DFT results

Calculations on Li2Th3Sb2O4 in R-3m with r2SCAN yield an average volume per atom of 19 A^3/atom.